Calculations on a Mo_i center in sapphire (Al2O3) (net spin 2 μB at charge +4 and 3 μB at charge +3) with HISS (remark: the same atoms are lower as another defect; an unsure charge correction) yield a mass-weighted structural difference ΔQ = (Σ mi ΔR_i²)^½ between charge states +4 and +3 of 1.00 amu^½ Å and a maximum displacement of any atom between the q = +4 and q = +3 geometries of 0.09 Å. With HSE06, we obtain for a Bi_Si-C_i pair in diamond cubic Si (net spin 0 μB at charge +1 and 1 μB at charge 0, in a metastable form at charge 0) a mass-weighted structural difference ΔQ = (Σ mi ΔR_i²)^½ between charge states +1 and 0 of 1.70 amu^½ Å and a maximum displacement of any atom between the q = +1 and q = 0 geometries of 0.26 Å. With DD-r²SCAN, we obtain for a Si_Al-v_N pair in wurtzite AlN (net spin 1 μB at charge -1 and 0 μB at charge -2, in a metastable form at charge -1) (remark: one charge is never the lowest (negative U)) a mass-weighted structural difference ΔQ = (Σ mi ΔR_i²)^½ between charge states -1 and -2 of 2.60 amu^½ Å and a maximum displacement of any atom between the q = -1 and q = -2 geometries of 0.37 Å.